Simulation summary

clean (111) facet of Cu, tricarbonyl(trimethylenemethane)ruthenium adsorbed on a full inhibitor layer of HCOOH (bound by HCOOH → CHO2* + ½ H2; 6.7 per nm²), less one molecule per cell,, 1.48 nm² supercell, gas pressure 10 Pa / transition-state theory on rev-vdW-DF2//r²SCAN+rVV10 (remark: not checked against measurements; with estimated vibrations) / log10(equilibrium coverage) of the molecularly adsorbed species at 250 °C, as a fraction of sites and with reactions neglected -8.3
clean (110) facet of W, (cyclopentadienyl)tris(dimethylamido)zirconium adsorbed on a full inhibitor layer of butanethiol (bound by BuSH → C4H9S* + ½ H2; 6.1 per nm²), less one molecule per cell,, 1.48 nm² supercell, gas pressure 10 Pa / transition-state theory on rev-vdW-DF2//r²SCAN+rVV10 (remark: not checked against measurements; the reference layer relaxed to a lower form; with estimated vibrations) / log10(equilibrium coverage) of the molecularly adsorbed species at 250 °C, as a fraction of sites and with reactions neglected -10.7
a-HfO₂ (6.7 OH/nm²), butylsilane adsorbed, 1.19 nm² supercell, gas pressure 10 Pa / transition-state theory on optB88-vdW//r²SCAN+rVV10 (remark: not checked against measurements; one patch of a glass that a learned potential made) / log10(equilibrium coverage) of the molecularly adsorbed species at 250 °C, as a fraction of sites and with reactions neglected -4.6
Cl-covered α-cristobalite SiO₂(101) (Cl coverage 4.9 nm⁻²), methoxo(methyl)bis(methylcyclopentadienyl)hafnium adsorbed, 1.63 nm² supercell, gas pressure 10 Pa / transition-state theory on HSE06-D3(BJ)//r²SCAN+rVV10 (remark: not checked against measurements) / log10(equilibrium coverage) of the molecularly adsorbed species at 250 °C, as a fraction of sites and with reactions neglected -8.0